crystal & system & method & result \\
\hline
C$_2$H$_5$* on Al/Cu-terminated θ-CuAl$_2$(101) & - & rev-vdW-DF2 & net QTAIM charge on the adsorbate -0.66 e; work-function difference between the surface with and without the adsorbate, one adsorbate per 1.41 nm² -0.12 eV; highest adsorbate normal-mode frequency (harmonic approximation) 2988 1/cm \\
adsorbed ZrCl$_4$ on Ge(111):Cl with every surface Ge site bearing one Cl & coverage 0.80 per nm², intact & r2SCAN+rVV10 & net atoms-in-molecules (Bader) charge on the adsorbate 0.01 e; vacuum level shift upon adsorption 0.03 eV \\